Task: estimate the r2SCAN+D3(BJ) result for a sheet of CaSn2S5 (space group Pmmn) (1 layer).
Answer: E$_{form}$ -0.92 eV/atom